Calculated properties

Formula, Space group, Method, Superconducting transition temperature from anisotropic Eliashberg theory with the r2SCAN functional [K], measured
CaIn₂, "P6₃/mmc, hexagonal", anisotropic Eliashberg theory in r2SCAN, 0.0, -
ZrGe₂, "Cmcm, orthorhombic", anisotropic Eliashberg theory in r2SCAN, 0.0, superconducting temperature 0.3 K (oC12 (ZrSi2))
Ir₂BeB₂, "I4/mmm, tetragonal", anisotropic Eliashberg theory in r2SCAN, 0.0, -
YAlSi₂, "P3̄m1, trigonal", anisotropic Eliashberg theory in r2SCAN, 0.3, -